DFT results

[transition-state theory with Eckart tunneling on PBE0-D3(BJ)//ωB97X-D3(BJ)] gas-phase reaction HfCp2Cl2 + SiH(OSiH3)3 → Hf(Si(OSiH3)3)CpCl2 + CpH, second reactant: a molecular model of a hydride; surface modeled: silica (remark: not checked against measurements): log10(k_∞/cm³ molecule⁻¹ s⁻¹) at 100 °C = -47.6, log10(k_∞/cm³ molecule⁻¹ s⁻¹) at 200 °C = -41.0, log10(k_∞/cm³ molecule⁻¹ s⁻¹) at 300 °C = -36.7, log10(k_∞/cm³ molecule⁻¹ s⁻¹) at 400 °C = -33.6
[transition-state theory with Eckart tunneling on r2SCAN-D4//ωB97X-D3(BJ)] the gas-phase ligand exchange SiCl(CH3)3 + AlH3 → SiH(CH3)3 + AlH2Cl (remark: not checked against measurements): log10(k_∞/cm³ molecule⁻¹ s⁻¹) at 100 °C = -13.8, log10(k_∞/cm³ molecule⁻¹ s⁻¹) at 200 °C = -13.8, log10(k_∞/cm³ molecule⁻¹ s⁻¹) at 300 °C = -13.8, log10(k_∞/cm³ molecule⁻¹ s⁻¹) at 400 °C = -13.7